Computed values

[PET-OMAD-S (machine-learned potential)] zinc-blende CdSe (F-43m), (110) surface, 12.9 Å film: surface energy γ = 0.3 J m⁻²